{"formula": "orthorhombic Al2MgCo4Mn", "sg": "Pmmm", "xc": "mBEEF", "density of states N(E) averaged over approximately E_F ± 0.2 eV [states/eV per atom]": 0.677, "spin polarisation near the Fermi level [%]": 3.95, "maximum site-projected spin moment [Bohr magnetons]": 3.241}
{"formula": "Ru2Sb3", "sg": "R-3c", "case": "on the lattice of Fe2Sb3", "xc": "v2-sregTM", "density of states N(E) averaged over approximately E_F ± 0.2 eV [states/eV per atom]": 0.552}
{"formula": "cubic PbCo4U", "sg": "F-43m", "xc": "hybrid DFT (HSE06)", "density of states N(E) averaged over approximately E_F ± 0.2 eV [states/eV per atom]": 0.531}
{"formula": "LaScCu2Ni2", "sg": "P-3m1", "xc": "DFT-LDA", "density of states N(E) averaged over approximately E_F ± 0.2 eV [states/eV per atom]": 0.644}
{"formula": "Ag2B", "sg": "P63/mmc", "xc": "r2SCAN-L", "density of states N(E) averaged over approximately E_F ± 0.2 eV [states/eV per atom]": 0.381}
{"formula": "hexagonal GaAgZr", "sg": "P-62m", "xc": "N12", "density of states N(E) averaged over approximately E_F ± 0.2 eV [states/eV per atom]": 0.398}
{"formula": "orthorhombic AlAg2", "sg": "Pmmn", "case": "-1.5% (001) biaxial strain, out-of-plane dimension fixed", "xc": "DFT-LDA", "density of states N(E) averaged over approximately E_F ± 0.2 eV [states/eV per atom]": 0.304, "strain energy E_s [meV atom⁻¹]": 6.504, "⟨σ_∥⟩ (tension positive) [GPa]": -4.664}
{"formula": "orthorhombic TiSTe", "sg": "Aem2", "xc": "DFT (r2SCAN)", "density of states N(E) averaged over approximately E_F ± 0.2 eV [states/eV per atom]": 0.424}